When the reaction O-H* + Ti(NMe2)4 → O-Ti(NMe2)3* + HNMe2 (Ti(NMe2)4 = tetrakis(dimethylamido)titanium) at a full inhibitor layer of bis(dimethylamino)dimethylsilane (bound by SiMe2(NMe2)2 + H* → SiC4H12N* + C2H7N; 2.1 per nm²), less one molecule per cell, on non-crystalline SiO2 with 4.1 surface OH groups per square nanometer (1.45 nm² cell, gas at 10 Pa) is calculated with transition-state theory on ωB97M-V//r2SCAN+rVV10 (remark: not checked against measurements; one patch of a glass that a learned potential made; the reference layer relaxed to a lower form; the slab has a lower form; with estimated vibrations), the log10 of the net rate per site in s⁻¹, ignoring competing reactions (150 °C) is 4.2, the log10 of the net rate per site in s⁻¹, ignoring competing reactions (250 °C) is 3.4 and the log10 of the net rate per site in s⁻¹, ignoring competing reactions (350 °C) is 2.5.